Simulation summary

PET-MAD-S 1.6+D3(BJ) (machine-learned potential) predicts that ordered In0.75Ga0.25Se0.5S0.5 in P3m1, #156 has a VRH shear modulus G of 17.21 GPa, an isotropic Young's modulus in the Voigt–Reuss–Hill (VRH) scheme of 43.75 GPa, a stiffness matrix element C11 of 78.81 GPa, a stiffness matrix element C12 of 26.97 GPa, a stiffness matrix element C13 of 12.98 GPa and a stiffness matrix element C33 of 42.17 GPa.
SCAN gives Ta2Si3C2Ge3 in R3m an electronic DOS in a window of about ±0.2 eV centered on the Fermi energy of 0.485 states/eV per atom.
PBEsol gives TaNbAsP in Imm2 (+1.6% uniaxial strain along [010], other dimensions held) an electronic DOS in a window of about ±0.2 eV centered on the Fermi energy of 0.151 states/eV per atom, a Fermi-surface average of vF of 3.541 10⁵ m/s, a strain energy Es of 3.938 meV atom⁻¹ and an applied uniaxial stress (σ > 0 for tension) of 5.016 GPa.
r2SCAN predicts that Hf5NbN6 in P-3m1, #164 (+1% (0001) biaxial strain, out-of-plane dimension fixed) has an avg. NN distance rNN of 2.251 angstrom, a minimum distance from N to its nearest neighbors of 2.212 angstrom and a maximum distance from N to its first-shell neighbors of 2.281 angstrom.